Calculated properties

| Compound | System | Theory | Remark | Result |
|---|---|---|---|---|
| clean GaN(101̄0) | Al atom (bonded to 3 Cl, and to 2 N and Ga of the surface) of intact adsorbed AlCl3, areal coverage of 1.01 per square nanometer | r2SCAN ΔSCF on r2SCAN+rVV10 geometries | not checked against measurements; at best metastable, as a reacted form is lower | Al 2p3/2 binding energy shift relative to Al bonded to 3 Cl in gas-phase AlCl₃ -2.54 eV; initial-state term of ΔEB(Al 2p3/2) relative to Al attached to 3 Cl in AlCl₃ gas -0.66 eV; screening contribution to the Al 2p3/2 binding energy shift with respect to Al bound to 3 Cl atoms in gaseous AlCl₃ -1.88 eV |
| amorphous Si₃N₄ terminated with 4.3 F and 4.3 NH per nm² | Al atom (bonded to 3 Cl, and to N of the surface) of intact adsorbed AlCl3, areal coverage of 0.86 per square nanometer | PBEsol ΔSCF on r2SCAN+rVV10 geometries | not checked against measurements; one small patch, and a learned potential made the glass; the surface is metastable, as it has a lower form | Al 2p3/2 binding energy shift relative to Al bonded to 3 Cl in gas-phase AlCl₃ -3.05 eV |
| bare Mo(110) | Al atom (bonded to 3 N, and to 3 Mo of the surface) of intact adsorbed Al(NMe2)3, coverage 0.89 per nm² | PBEsol ΔSCF on r2SCAN+rVV10 geometries | not checked against measurements | core-level Al 2p3/2 binding-energy shift (relative to Al bonded to 3 N in gaseous Al(NMe2)3, after adding the adsorbate-free surface's work function) -0.50 eV |
| amorphous Al₂O₃ with 7.2 OH groups/nm² | surface Al atom (bonded to 5 O; 3.6 Å below the adsorbate-free surface's top heavy atom) beside intact adsorbed Ti(OiPr)4, areal coverage of 0.45 per square nanometer | PBEsol ΔSCF on r2SCAN+rVV10 geometries | its lab check passed, but had no case like this; one small patch, and a learned potential made the glass; the surface is metastable, as it has a lower form; a bond of the surface opens | ΔBE(Al 2p3/2) vs. the substrate peak 0.11 eV |
| pristine Pt(111) | Al atom (bonded to 9 Pt of the surface) of the adsorbed product of the step AlMe2* → AlMe* + Me* (earlier: AlMe3 monomer dissociates at its bond to Me), areal coverage of 0.94 per square nanometer | PBEsol ΔSCF on r2SCAN+rVV10 geometries | not checked against measurements; one Me had left the Al atom beforehand, which the equation doesn't show; the program warned about the relaxation's electronic state; the product may have lower forms | core-level Al 2p3/2 binding-energy shift (relative to Al bonded to 3 C in gaseous AlMe3, after adding the adsorbate-free surface's work function) -0.72 eV |
| pristine β-Ga₂O₃(010) | Al atom (in C4H10Al; bonded to 2 C, and to 2 O of the surface) of reacted AlEt3 (split into C4H10Al (on Ga and O) and C2H5 (on Ga)), areal coverage of 0.73 per square nanometer | r2SCAN ΔSCF on r2SCAN+rVV10 geometries | not checked against measurements; the surface is metastable, as it has a lower form; other products may be lower | Al 2p3/2 BE shift vs. Al bonded to 3 C in AlEt3(g) 1.02 eV; initial-state part of the Al 2p3/2 shift (relative to Al bonded to 3 C in gaseous AlEt3) 2.18 eV; final-state (screening) part of the Al 2p3/2 shift (relative to Al bonded to 3 C in gaseous AlEt3) -1.16 eV |